Simulation summary

We ran r²SCAN on tetragonal Zn15Co16TiS32 (P-4) and found that its calculated density is 4.11 g cm⁻³, its E_hull (compound itself excluded from the hull) is 38 meV/atom and its cohesive energy is 3.81 eV per atom.
When FePd3 (P4/mmm) is calculated with r²SCAN, the shear modulus of elasticity is 63 GPa and the Young's modulus is 168 GPa.